Computed values

In2O3(111) (bixbyite, Ia-3, fluorinated surface, 3.4 F/nm²), reaction In* + F* + Si(CH3)3(OCH3)(g) → In(OCH3)* + SiF(CH3)3(g) at a top In atom (originally bonded to 3 O and 3 F), 1.78 nm² cell by HSE06-D3(BJ)//r2SCAN+rVV10 (remark: not checked against measurements) => reaction energy of the ligand's uptake -0.52 eV
α-cristobalite SiO2(101) with 4.9 single silanols per nm², reaction O-H* + Hf(NEt2)4 → O-Hf(NEt2)3* + HNEt2 (first ligand exchange), 1.63 nm² cell by r2SCAN+rVV10 => zero-point correction to the adsorption energy before reaction 0.01 eV